DFT results

compound	space group	theory	remark	enthalpy of mixing ΔH_mix from the I4/mmm end members Mg2La2Sb2O and Mg2La2Bi2O [meV atom⁻¹]
Mg4La4BiSb3O2	Amm2	DFT (LDA)	doubtful: it includes the strain energy of another functional's geometry	1.282